Calculations on an ordered monolayer of the alkyne C14H26 (R-C≡CH → RCC* + ½ H2, R = dodecyl) on bare Al(111) surface (grafting density 4.84 molecules/nm², 1 per simulation cell) with rev-vdW-DF2 (remark: not checked against measurements) yield a work function of the uncoated surface of 4.32 eV.
With optB88-vdW//rev-vdW-DF2, we obtain for HCHO* dissociation to HCO* and H* on the PhEt-covered Ru(0001) surface (1.3 PhEt/nm²) (1.59 nm² cell, PhEt: ethylbenzene) (remark: the same calculation in rev-vdW-DF2 missed its lab check on clean surfaces' barriers) an activation barrier from the adsorbed reactant of 0.11 eV.
Calculations on Zr on Si's site next to interstitial F in α-quartz SiO2 (P3221) (in its lowest form at each charge) with r2SCAN (remark: the supercell may bias an open shell's anisotropy; not checked against measurements) yield a slope of the formation energy with tensile biaxial strain in the (001) plane (charge 0) of -108 meV/%, a slope of the formation energy with tensile strain under uniaxial stress along [100] (charge 0, minimum over orientations) of -82 meV/% and a slope of the formation energy with tensile strain under uniaxial stress along [100] (charge 0, maximum over orientations) of -13 meV/%.
With PBEsol on r2SCAN+rVV10 geometries, we obtain for a free-standing ZrO2 slab (parent phase: tetragonal P42/nmc, orientation: (101), cation layers: 6) (indexed on a 3.6 × 3.6 × 5.2 Å cell, with 2 H2O taken up on each face, doped with 2 Gd for Zr and 1 O vacancy per 45 Å² cell, dopants in the outermost cation layer) (remark: the same calculation in r2SCAN+rVV10 missed its lab check) a segregation energy from the film's middle (negative if favorable) of -0.539 eV per Gd.
Calculations on the reaction Ir(acac)(CO)2(g) + 1/2 CH3OH(g) → Ir(s) + Hacac(g) + 1/2 HCHO(g) + 2 CO(g) (Hacac: acetylacetone (enol), acac: acetylacetonate) with ωB97M-V with measured sublimation enthalpies (remark: this method missed its lab check) yield a reaction enthalpy at 298 K of 0.93 eV.
With PBE0-D3(BJ)//ωB97X-D3(BJ), we obtain for the pre-reaction complex of the gas-phase ligand exchange NiHCl + BH3 → NiH2 + BH2Cl (triplet state) (remark: not checked against measurements) an enthalpy at 298 K relative to the separated reactants of -229.5 kJ/mol.
With HSE06, we obtain for Hf on Al's site next to interstitial O in alpha-Al2O3 (R-3c) (charge 0, spin 1/2, about C1 symmetry, nucleus: Hf with 7 O at 2.00 to 2.21 Å, part of the defect, 3.8 Å from the atom with the most spin) (remark: this charge is never the stable one; the isotropic part lacks core polarization) a principal ¹⁷⁷Hf hyperfine value (smallest in size) of 18.3 MHz, a principal ¹⁷⁷Hf hyperfine value (middle in size) of 19.4 MHz and a principal ¹⁷⁷Hf hyperfine value (largest in size) of 30.8 MHz.
Calculations on the reaction Si-O + HBr → Si-Br + H-O of one molecule with one Si-O bond in non-crystalline SiOₓ of composition x = 1.75 (Si40O70 cell) (scissile bond of 1.64 Å chosen to give a low-energy product, attacked Si center 4-fold coordinated by O, departing O 2-fold by Si with a bond angle of 128°) with rev-vdW-DF2 on r2SCAN+rVV10 geometries (remark: barely checked against measurements; the glass is a bond-switching model; other bonds change too; probably about 0.2 eV too low, to judge by coupled cluster on molecules; a higher saddle may lie on the way) yield a transition-state energy (relative to the free gas and the empty glass) of 2.43 eV and an activation barrier (from the molecule's lowest state beside the bond) of 2.43 eV.
With r2SCAN, we obtain for Ta on Hf's site next to a vacancy of Zr in HfZrO4 (Pc) (polar orthorhombic phase, Hf and Zr in alternate (001) planes, charge -1) a Bader charge of O (mean over 2 atoms 2.9 Å from the defect's centre) of -1.33 e, a Bader charge of O (one atom 3.1 Å from the defect's centre) of -1.28 e, a Bader charge of O (one atom 3.4 Å from the defect's centre) of -1.30 e, a Bader charge of O (one atom 3.6 Å from the defect's centre) of -1.31 e, a Bader charge of O (one atom 3.7 Å from the defect's centre) of -1.32 e and a Bader charge of Zr (one atom 4.0 Å from the defect's centre) of 2.67 e.
With PBEsol, we obtain for randomly placed Ti atoms on Ta sites in Ta (elemental tantalum) (#229) (N_defects/N_sites = 6.0/100) a density of 16.4 g/cm³ and a volume change from the perfect crystal with as many sites (uncertain by 0.5 points or more) of -0.4 %.
Calculations on the recoil ejection of WH from the surface of initially adsorbate-free W(110) slab with H added at an areal density of 7.1 nm⁻² (whole WH group kicked away from the surface along its normal, ligands shared with neighbours included, 10 W-W, 2 W-H and 2 H-W surface bonds, W 1.07 Å below the topmost atom, 0.85 nm² slab cell at 0 K, single trajectory, 11.43 eV recoil) with r2SCAN molecular dynamics yield a gain in potential energy (at 16.19 fs) of 1.36 eV, a gain in potential energy (at 31.59 fs) of 2.96 eV, a gain in potential energy (at 50.23 fs) of 4.71 eV, a gain in potential energy (at 71.83 fs) of 6.58 eV, a gain in potential energy (at 95.65 fs) of 8.09 eV and a gain in potential energy (at 127.57 fs) of 9.30 eV.
With harmonic transition-state theory on optB88-vdW//rev-vdW-DF2, we obtain for the reaction AlH(iPr-amd)* → AlH* + iPr-amd* on Al/Cu-terminated η2-CuAl(001) (axes b < c < a) (iPr-amd: N,N'-diisopropylacetamidinate) (remark: the same calculation in rev-vdW-DF2 missed its lab check on barriers; the barrier may be far too high, as the path may not begin at the reactant's lowest pose) a log10 of the forward rate constant in s⁻¹ (200 °C) of 3.3, a log10 of the forward rate constant in s⁻¹ (300 °C) of 5.2, a log10 of the forward rate constant in s⁻¹ (400 °C) of 6.6 and a log10 of the backward rate constant in s⁻¹ (300 °C, per site at unit coverages) of 4.8.